First-principles data

Crystal	Symmetry	Theory	Remark	Result
cubic ZnAl2O4 (110)/cubic SrTiO3 (110)	-	r2SCAN+rVV10	-	W_sep 2.88 J m⁻²; shortest interfacial contact distance 1.83 Å; interfacial dipole 1.33 eV
niobium gallium carbide MAX phase	-	r2SCAN meta-GGA	-	work of adhesion Wad on Mg(0001) (r2SCAN) 2.94 J m⁻²; r2SCAN wetting ratio with Mg(0001) 2.41
1L-HfSe2/1L-HfSSe	-	r2SCAN+rVV10 with HSE06 band edges	this method failed a lab check: barrier for holes	VBO (bottom layer relative to the top layer) -0.326 eV
Im-3m Nb(100) on P21/c GeS2(001)	-	r2SCAN+rVV10	this method failed a lab check: work of separation	W_sep 4.10 J m⁻²
interface of SrSn0.25Ti0.75O3 with Sr0.5Pb0.5Sn0.25Ti0.75O3 (substrate: KTaO3(001))	-	a dielectric-dependent hybrid+SOC	this method failed a lab check: barrier for electrons	CBO (second layer relative to the first layer) -0.161 eV
CaH12Sr6	R-3	r2SCAN meta-GGA	-	mass per unit volume 2.81 g/cm3; formation energy ΔEcp relative to the most competing phases 61 meV/atom; E_coh 2.72 eV atom⁻¹; density of states at the Fermi level 0.23 per eV per atom
fcc Au (110)/cubic SrF2 (110), fit 4	-	r2SCAN+rVV10	this method failed a lab check: work of separation	W_sep 0.477 J m⁻²
Pd (111) on rock salt-type MgO (110)	-	r2SCAN+rVV10 with HSE06 band edges	-	φBn 3.53 eV
orthorhombic Ag2BaSnS4 (001)/rhombohedral Al2O3 (01-12)	-	r2SCAN+rVV10	-	W_sep 0.796 J m⁻²; shortest interfacial contact distance 2.37 Å; interfacial dipole 0.248 eV
zircon-type GdVO4 (100) covered by tetragonal HfO2 (101)	-	r2SCAN+rVV10 with HSE06 band edges	4f levels left out	VBO (film relative to the substrate) -0.112 eV; CBO (film relative to the substrate) 1.73 eV
hexagonal AlB2 (10-12)/cubic InP (100), fit 2	-	r2SCAN+rVV10	-	shortest interfacial contact distance 2.00 Å; interfacial dipole -0.784 eV
MAX-phase Zr2InN (0001)/orthorhombic InS (010)	-	r2SCAN+rVV10	-	shortest interfacial contact distance 2.52 Å; interfacial dipole -1.36 eV
hexagonal Nb2AlC (0001)/columbite CaNb2O6 (010)	-	r2SCAN+rVV10	this method failed a lab check: work of separation	W_sep 2.61 J m⁻²
trirutile Bi2MgO6 (101)/trigonal SiO2 (10-10)	-	r2SCAN+rVV10	-	shortest interfacial contact distance 1.61 Å
Sn(100) on BaO(001) (rock salt structure)	-	r2SCAN+rVV10 with HSE06 band edges	-	φBn 0.944 eV
Pnma Cr3C(010) on Im-3m Na(111)	-	r2SCAN+rVV10	-	W_sep 1.57 J m⁻²; shortest interfacial contact distance 2.85 Å; Φ(film) − Φ(substrate) 2.10 eV